With LAK on r2SCAN geometries, we obtain for an H atom (of a hydroxyl; nearest O at 0.967 and 2.33 Å; its O has Ga at 1.91 Å (which has 5 O), In at 2.31 Å (3 O)) at interstitial H (charge -1; as a hydroxyl; nearest metals Ga at 2.4 Å, In at 2.6 Å, Ga at 2.7 Å, Ga at 2.9 Å and Zn at 3.1 Å) in a-InGaZnO4 model prepared by cooling at 3 K/ps (remark: such values missed their lab check, which had only other elements; a learned potential made the glass; metals trap two of the electrons, and in HSE06 such forms are almost never as stable as charge +1) a C_Q(²H) of 0.298 MHz and an asymmetry parameter of the nuclear quadrupole interaction of 0.07.